Calculated properties

[PBEsol] Be₂CdZn₂Te₅ (I-4m2): direction-averaged hole mass m_h (harmonic mean) = 0.255 m_0, Voigt–Reuss–Hill shear modulus = 25.34 GPa, E_VRH = 65.40 GPa, elastic constant C11 = 90.59 GPa, elastic constant C12 = 23.18 GPa
[PBEsol] Sc₂CuAgSn₂S₆ (Cm): direction-averaged hole mass m_h (harmonic mean) = 0.537 m_0, Voigt–Reuss–Hill shear modulus = 21.80 GPa, E_VRH = 55.83 GPa, largest normal-mode wavenumber at the simulation cell's Brillouin-zone center = 360.4 1/cm, ν_H = 0.280, longitudinal acoustic velocity (polycrystalline average) = 3.904 km s⁻¹